Calculated properties

C3H6Se in No. 14; r2SCAN+D3(BJ); ρ: 2.097 g/cm³; mean nearest-neighbour (NN) spacing: 1.179 Å; cell length a: 7.497 Å; cell length b: 4.844 Å; lattice parameter c: 10.82 Å; β (conventional cell): 102.6 degrees